[transition-state theory on HSE06-D3(BJ)//r²SCAN+rVV10] a-SiO2 (4.1 OH/nm²), MoO2Br2 adsorbed, 1.45 nm² cell, gas at 10 Pa (remark: not checked against measurements; one patch of a glass that a learned potential made; the slab has a lower form): log10 of the equilibrium fractional coverage by the intact molecule at 250 °C, ignoring reactions = -3.7
[LAK on r²SCAN geometries] amorphous Ga2O3, O atom (bonded to 3 Ga; 3.08 Å from the defect) at interstitial H (charge +1; as a hydroxyl; nearest metals Ga at 2.4 Å, Ga at 2.4 Å, Ga at 2.7 Å, Ga at 2.7 Å and Ga at 2.7 Å) (remark: such values missed their lab check; a learned potential made the glass): electric quadrupole coupling constant C_Q of the O-17 nucleus = 5.68 MHz
[HSE06] B4 zinc monoxide, vacancy–fluorine complex (VZn–FO), in its lowest form at each charge (remark: not checked against measurements): defect relaxation volume in charge state -1 at E_F = E_VBM = 3.6 Å³, charge-state -1 relaxation volume, Fermi level pinned to the conduction band edge = 1.0 Å³, slope of defect formation energy vs. (001) biaxial tensile strain, charge state -1, Fermi level at VBM = -43 meV/%, strain sensitivity of the defect formation energy under [100] uniaxial tensile stress, signed minimum over orientations (q = -1, Fermi level at VBM) = -14 meV/%, formation energy change per unit tensile strain under [100] uniaxial stress, highest value over orientations, q = -1, E_F at the valence band maximum = -7 meV/%
[transition-state theory with Eckart tunneling on ωB97M-V//ωB97X-D3(BJ)] addition VOCl3(g) + H2O(g) → V(OH)2Cl3(g) (remark: not checked against measurements; may be far slower at low pressure): log10 of the per-collision reaction probability at 100 °C in the high-pressure limit = -24.0, log10 of the per-collision reaction probability at 200 °C in the high-pressure limit = -20.0, log10 of the per-collision reaction probability at 300 °C in the high-pressure limit = -17.3, log10 of the per-collision reaction probability at 400 °C in the high-pressure limit = -15.3
[r2SCAN] vacancy-compensated Tm-doped Pca2₁ ZrO2, Tm on 12.5% of cation sites and vacancies on 3.12% of O sites, stress-free, one quasi-random Zr28Tm4O62 cell, single domain, axis 1 the long one and 3 along the polarization as counted from fluorite (remark: not checked against measurements; the polar phase is strongly distorted): piezoelectric charge constant d31 = 0.7 pm/V, piezoelectric charge constant d32 = -1.9 pm/V, piezoelectric charge constant d15 = 5.3 pm/V, piezoelectric charge constant d24 = 20.3 pm/V
[r2SCAN] TiN (space group Fm-3m), in shear on (110) along [1-10], other stresses relaxed (remark: past the first instability in r2SCAN): interatomic distance of the most elongated Ti-N neighbor pair at 14% applied shear strain = 2.303 Å, interatomic distance of the most elongated Ti-N neighbor pair at 17.5% applied shear strain = 2.362 Å, interatomic distance of the most elongated Ti-N neighbor pair at 21% applied shear strain = 2.423 Å, interatomic distance of the most elongated Ti-N neighbor pair at 24.5% applied shear strain = 2.487 Å
[HSE06 ΔSCF] amorphous Al2O3 film on amorphous InGaZn4O7, added Al atom (bonded to 5 O at 1.78 to 2.03 Å; 2.3 Å into the amorphous InGaZn4O7 from the interface) at Al on Zn's site with added H (charge +2; 2.2 Å into the amorphous InGaZn4O7 from the interface) in a stack (remark: atoms' shifts narrowly missed their lab check; one small model of the interface; includes a wider rearrangement of the stack; the frozen core made Al's shifts 12% off in test molecules; includes this model's interface dipole): Al 2p binding energy shift relative to the average inside the defect-free amorphous Al2O3 = 0.50 eV
[transition-state theory on r²SCAN+rVV10] amorphous HfO2 with 6.7 OH per nm², (tert-butyl)phosphine adsorbed, 1.19 nm² cell (remark: not checked against measurements; one patch of a glass that a learned potential made): Arrhenius activation energy of molecular desorption at 250 °C = 0.89 eV, log10 of the pre-exponential factor for molecular desorption in s⁻¹ at 250 °C = 17.0, log10 of the rate constant for non-dissociative desorption in s⁻¹ at 150 °C = 6.3, log10 of the rate constant for non-dissociative desorption in s⁻¹ at 250 °C = 8.4, log10 of the rate constant for non-dissociative desorption in s⁻¹ at 350 °C = 9.7, log10 of the rate constant for non-dissociative desorption in s⁻¹ at 450 °C = 10.7
[ωB97M-V//r²SCAN+rVV10] HfI4 precursor or reactant on an unpassivated α-Al2O3(0001) surface, coverage 0.73 per nm², intact (remark: not checked against measurements; at best metastable, as a reacted form is lower in r2SCAN+rVV10): adsorption energy (negative if bound) = -4.36 eV
[ωB97M-V/C-PCM//B3LYP-D4] aqueous Si-Si hydrolysis in SiGe modeled as the Si(GeH3)2(OH)-SiH3 cluster, 3 further explicit waters, in pure water, direct path with no adduct (remark: this method missed its lab check; the change with temperature is unreliable): log10 of the Eyring rate constant per bond (s⁻¹) in pure water at 80 °C = -5.6, log10 of the Eyring rate constant per bond (s⁻¹) in pure water at 160 °C = -3.7
[BEEF-vdW on rescaled rev-vdW-DF2 geometries] As substituting for one Nb atom at a depth of 1.2 Å in Si-terminated NbSi2(10-12), As relaxes off the site (remark: the same calculation in rev-vdW-DF2 missed its lab check on pure metals; metastable, as a structure with a displaced host atom lies lower): ΔE_sub (As from AsH3(g) − 3/2 H2(g), Nb to Nb(s)) = 1.65 eV
[LAK on r²SCAN geometries] amorphous 1:3:2 indium-gallium-zinc oxide, O atom (bonded to 1 In, 1 Ga and 1 Zn at 1.81 to 2.11 Å) (the lower in coupling of 2 such), defect-free, quenched sample 7 (remark: such values missed their lab check; a learned potential made the glass): electric quadrupole coupling constant C_Q of the O-17 nucleus = 4.89 MHz
[HSE06 ΔSCF on r²SCAN+rVV10 geometries] gaseous 1,1-dimethylhydrazine (Me2NNH2), C atom (bonded to 3 H and N; one of 2 alike), isolated molecule: vacuum-referenced C 1s core-level binding energy calibrated against one experimental peak = 291.28 eV, C 1s BE shift from C with 4 bonded H neighbors in CH4 vapor = 0.44 eV
[PBEsol] copper (Cu) (space group Fm-3m, #225), randomly distributed N interstitials, 5.8 per 100 lattice sites: typical N–N NN distance = 3.33 Å, typical nearest-neighbor distance from N to Cu = 1.90 Å, typical Cu–Cu NN distance = 2.48 Å
[r²SCAN-D4//ωB97X-D3(BJ)] Mo(CO)4(PH3)(g) dissociating to Mo(CO)3(PH3)(g) and CO(g) (remark: not checked against measurements): bond dissociation energy at 0 K = 1.78 eV
[PBEsol ΔSCF on HSE06 geometries] structural model 3 of SiO2 on (001)-oriented Si, Si atom (bonded to 4 O at 1.62 to 1.63 Å; 4.1 Å into the amorphous SiO2 from the interface) in a stack (remark: atoms' shifts narrowly missed their lab check; one small model of the interface; the frozen core made Si's shifts 12% too large in test molecules; includes this model's interface dipole): Si 2p core-electron binding energy shift (ΔCEBE), with the average inside the silicon set to zero = 4.12 eV, Si 2p binding-energy shift in the initial-state approximation, referenced to the mean line inside the silicon = 1.81 eV, electronic relaxation contribution to the Si 2p BE shift from the average over interior atoms of the silicon layer = 2.31 eV
[HSE06 (relaxed in HSE06)] nitrogen substituting for oxygen in amorphous indium gallium oxide with In:Ga = 1:5, at an O site originally bonded to Ga at 1.84 Å, Ga at 1.90 Å, Ga at 1.98 Å (remark: a learned potential made the glass; not checked against measurements, and a related check on crystals missed; the RPA puts such levels lower in energy; one site in one model; includes a lasting rearrangement of the glass): (+1/−1) level's depth below the conduction band minimum = 1.04 eV
[PBE0-D3(BJ)//ωB97X-D3(BJ)] dissociative attachment process e + SeO2Br → O + SeOBr⁻ in the gas phase (remark: not checked against measurements; a ground state's spin is unsure): 0 K thermochemical threshold energy = 0.27 eV
[r²SCAN+rVV10 with PBEsol's Born charges and ε∞] Ca-substituted perovskite SrTiO3 (4 Ca on Sr sites per 8 formula units), one quasi-random cell, (001) film at 0% biaxial strain, space group Pm, pseudocubic axes a ≤ b, single domain at 0 K and fixed strain (remark: this method missed its lab check; the perovskite cell's tilts and polarity may come from its cation order; for one orientation of the dopants; the cell is polar, so this may be a frozen ferroelectric's response; omits the quantum motion that keeps real SrTiO3 non-polar): avg. static dielectric constant κ = 376, static relative permittivity along the film normal = 169, static relative permittivity along the a axis = 52.6, static dielectric constant along b = 910, ε_c(0) = 169
[PBE0-D3(BJ)//ωB97X-D3(BJ)] gas-phase dissociative ionization e⁻ + MoMeF2 → MoMeF⁺ + F + 2 e⁻ (remark: not checked against measurements): 0 K thermochemical threshold energy = 13.35 eV
[r²SCAN+rVV10] vacancy-compensated Ca-doped Pca2₁ HfO2, Ca on 3.12% of cation sites and vacancies on 1.56% of O sites, (001) film at +1% biaxial strain, one quasi-random Hf31CaO63 cell, uniform polarization reversal through the tetragonal structure (remark: not checked against measurements; the tetragonal structure is no minimum here, so the path may pass by others): energy barrier to polarisation reversal, ΔE_b = 70.3 meV per formula unit, E_reversed − E_initial (dopants fixed in place) = 15.0 meV per formula unit, P_sp (half the switching charge along c) = 46.3 μC/cm2
[PBEsol (partly with r²SCAN force constants) + T-matrix and Boltzmann transport] zinc-blende InAs (space group F-43m), interstitial Si, charge +2, no free-carrier scattering, 1e20 defects/cm³ (remark: the same calculation in r2SCAN missed its lab check on dopants that give free carriers; the defect's scattering is probably a little low; the host's gap nearly or wholly closes in this functional): mean phonon scattering rate at 0.5 THz due solely to defect-induced IFC changes = 0.028 ns⁻¹, mean phonon scattering rate at 1 THz due solely to defect-induced IFC changes = 3.6 ns⁻¹, mean phonon scattering rate at 1.5 THz due solely to defect-induced IFC changes = 65 ns⁻¹, mean phonon scattering rate at 2 THz due solely to defect-induced IFC changes = 77 ns⁻¹
[r²SCAN+rVV10//rev-vdW-DF2] SiHCH3 adsorbed on Si-terminated TiSi(210) (axes b < c < a) (remark: the same calculation in rev-vdW-DF2 missed its lab check): formation energy relative to CH4(g), SiH4(g) and H2(g) = -0.43 eV
[HSE06 on r²SCAN geometries] amorphous 5:1:6 indium-gallium-zinc oxide, O atom (bonded to 2 In and 1 Zn; to 3 In and 1 Zn without the defect; 2.84 Å from the defect) at an O vacancy holding one H (charge +1; as H on metal; the missing O was bonded to 1 In, 1 Ga and 1 Zn; nearest metals Zn at 1.8 Å, Ga at 2.0 Å, In at 2.7 Å, Zn at 3.3 Å and Zn at 3.4 Å) (remark: such values missed their lab check; a learned potential made the glass): electric quadrupole coupling constant C_Q of the O-17 nucleus = 3.38 MHz